First-principles data

* GaN with an amorphous Ta0.7Zn0.3O1.49N0.37 overlayer: dielectric-dependent PBE0 (remark: a learned potential made the glass) calculated insulator gap 4.329 eV